Li2Sr5Ca10Si4S18 (R-3m, rhombohedral)
functional: an independent-particle absorption spectrum (r2SCAN+rVV10, shifted to HSE06's gap)
birefringence at 589 nm: 0.038

Pd6PH2 (Cmcm)
functional: DFT-r2SCAN
formation energy: -0.21 eV/atom

HgZnTe2 (Ibam)
functional: r2SCAN+rVV10
volume: 29.8 Å³/atom

TlBaYSi3O9 (P-1)
functional: DFT-HSE06
calculated band gap: 5.32 eV

Mg2TiB6 (Pbam, orthorhombic)
functional: DFT-r2SCAN
bulk modulus: 172 GPa

MgRhGe (P4/nmm, tetragonal)
functional: DFT-r2SCAN
phonon-limited resistivity at 300 K along the best direction in r2SCAN: 24.51 μΩ cm
ratio of the highest to the lowest resistivity by direction in r2SCAN: 1.12
phonon-limited resistivity at 77 K by Ziman's formula in r2SCAN: 4.37 μΩ cm
rise of the phonon-limited resistivity with temperature at 300 K in r2SCAN: 0.357 % per K
Drude lifetime of the electrons at 300 K in r2SCAN: 8.8 fs
plasma energy in r2SCAN: 4.68 eV

IrPTe (Pca2_1, orthorhombic), temperature: 300
functional: Boltzmann equation in r2SCAN
mean lattice thermal conductivity in r2SCAN at 300 K: 31.3 W/(m K)
lattice thermal conductivity in its worst direction at 300 K by the Boltzmann equation in r2SCAN: 27.91 W/(m K)
ratio of the best direction's lattice thermal conductivity to the worst's at 300 K by the Boltzmann equation in r2SCAN: 1.21
mean width of the phonons, as a share of their frequency, at 300 K by the Boltzmann equation in r2SCAN: 0.19 %
share of the lattice thermal conductivity that is tunnelling between modes at 300 K by the Boltzmann equation in r2SCAN: 0.16 %

AlW(BO3)2 (R-3), temperature: 300, grain: 20
functional: Boltzmann equation in r2SCAN+U
mean width of the phonons, as a share of their frequency, at 300 K by the Boltzmann equation in r2SCAN+U: 0.56 %
share of the lattice thermal conductivity that is tunnelling between modes at 300 K by the Boltzmann equation in r2SCAN+U: 0.80 %